DFT results

| formula | symmetry | method | magnetocrystalline anisotropy K [MJ/m³] | magnetic anisotropy energy (MAE) [meV per magnetic atom] |
|---|---|---|---|---|
| TiMnAl6 | P4/mmm, no. 123 | r2SCAN with spin–orbit coupling | -0.068 | -0.051 |